DFT results

[DFT (r2SCAN)] amorphous InGaZnO4 of low density (5.24 g/cm³), Zn atom (bonded to 4 O at 1.86 to 2.17 Å), defect-free, quenched sample 2 (remark: such values missed their lab check; a learned potential made the glass): ⁶⁷Zn C_Q = -38.7 MHz, ηQ = 0.36